SiH2(CH3)2 adsorbed on W(110); optB88-vdW//rev-vdW-DF2 (remark: the same calculation in rev-vdW-DF2 missed its lab check on binding energies); Gibbs free energy change on adsorption (harmonic) at 200 °C and 10 Pa -0.92 eV; Gibbs free energy change on adsorption (harmonic) at 300 °C and 10 Pa -0.66 eV; Gibbs free energy change on adsorption (harmonic) at 400 °C and 10 Pa -0.40 eV